We ran r2SCAN+rVV10 on Al₅MnAg₈K₂F₂₈ in P2/m (remark: the magnetic order is undecided) and found that its magnetic moment per atom is 0.09 μB per atom. When BiY₆Te₇I₇ in R32 is calculated with r2SCAN+D4, the E_f is -1.45 eV per atom. We ran r2SCAN meta-GGA on a (101) slab of Cd₂PCl in I4̄2d and found that its γ_surf is 0.32 J/m². When Sb4(AsN2)(N3)11 in P1 is calculated with r2SCAN+rVV10, the V/N is 14.6 Å3/atom. When a neutral V_{Fe} center in Pd₃Fe in I4/mmm is calculated with r2SCAN meta-GGA, the vacancy-induced change in total magnetic moment is -3.13 μB. We ran r2SCAN meta-GGA on a (110) slab of Pt₄ErSr in F4̄3m and found that its γ_surf is 1.30 J/m². We ran r2SCAN meta-GGA on Hf₄Sc₂GeSe₁₂ in C2/m and found that its magnetic moment per atom is 0.00 μB per atom. We ran HSE06 hybrid DFT on Tl12Ru12O41 in Imm2 and found that its theoretical band gap is 0.15 eV.